Simulation summary

α-cristobalite SiO2(101) with 4.9 single silanols per nm², O atom (bonded to C and Hf; one of 4 alike) of intact adsorbed Hf(OEt)4, coverage 0.61 per nm² by HSE06 ΔSCF on r2SCAN+rVV10 geometries (remark: not checked against measurements; at best metastable, as a reacted form is lower) -> core-level O 1s binding-energy shift (relative to O bonded to C and Hf in gaseous Hf(OEt)4) 0.00 eV
Co(0001) (clean surface), C atom (in C4H10Ga; bonded to 2 H, C and Ga; one of 2 alike) of reacted GaEt3 (split into C4H10Ga (on Co) and C2H5 (on Co)), areal coverage of 1.19 per square nanometer by r2SCAN ΔSCF on r2SCAN+rVV10 geometries (remark: its lab check passed, but had no case like this; other products may be lower) -> core-level C 1s binding energy (from the Fermi level, calibrated to one measured line) 283.17 eV
Mg at the Σ17 (410)[001] symmetric tilt grain boundary in fcc Cu, one solute atom per 0.79 nm² by RPBE (remark: only its sign in r2SCAN was checked against measurements) -> Rice-Wang change in the work of separation per solute atom (negative if embrittling) (solute at its most stable site on either fracture surface) 0.31 eV
N on O's site in amorphous In-Ga-Zn oxide (In:Ga:Zn = 5:1:6), at an O site originally bonded to Zn at 1.97 Å, In at 2.05 Å, In at 2.12 Å, Zn at 2.33 Å, Fermi level at the conduction band minimum, against ½N2 and ½O2 by HISS (remark: a learned potential made the glass; not checked against measurements, and a related check on crystals missed; one site in one model) -> formation energy (charge +1) 5.87 eV, formation energy (charge -1) 3.69 eV
the reaction MoF5* + SiH3* → MoF4* + SiH3F* on Si-terminated Mo3Si(110) by rev-vdW-DF2 (remark: this method missed its lab check) -> activation barrier from the separately adsorbed reactants 0.50 eV
amorphous 4:2:3 indium-gallium-zinc oxide, O atom (bonded to 3 In and 1 Zn; 3.35 Å from the defect) at interstitial H (charge -1; as a hydroxyl; nearest metals In at 2.6 Å, In at 2.8 Å, Zn at 2.8 Å, In at 2.9 Å and Zn at 3.0 Å) by r2SCAN meta-GGA (remark: such values missed their lab check; a learned potential made the glass; it may ionize in a larger cell; metals trap two of the electrons, and in HSE06 such forms are almost never as stable as charge +1) -> quadrupole coupling C_Q of ¹⁷O 2.61 MHz, field-gradient asymmetry η 0.52
cubic AlCo [Pm-3m, cubic], neutral Co vacancy defect, referenced to elemental Co by RPBE on rescaled r2SCAN geometries (remark: not checked against measurements; run without spin, though r2SCAN would give the crystal moments) -> defect formation energy 0.94 eV
gas-phase dissociation TiCp(OMe)3⁻ → TiCp(OMe)2⁻ + OCH3 by ωB97M-V//ωB97X-D3(BJ) (remark: not checked against measurements; a ground state's spin is unsure) -> dissociation energy at 0 K 4.09 eV